1. ordered Sn0.2Si0.8C (Imm2, no. 44): PBEsol maximum first-shell Sn–neighbour separation r_max 2.151 angstrom